| Formula | Symmetry | Functional | Remark | Energy relative to the composition-weighted average of In3GaAs3Sb and In3GaN3Sb in their Cm forms [meV/atom] |
|---|---|---|---|---|
| In3GaAsN2Sb | Cm | GGA-PBEsol | doubtful: the cell and its end members may not have kept one structure | -9.939 |